DFT results

According to RPBE, interstitial O at the asymmetric 22° grain boundary (10 -9 -1 7)/(5 -11 6 7) in hcp Ru (site ranked 55 of 136 from the most stable by a learned potential, 0.84 solute atoms per nm²) (remark: not checked against measurements) has a segregation energy relative to the most stable bulk Ru site (negative = bound) of -1.41 eV.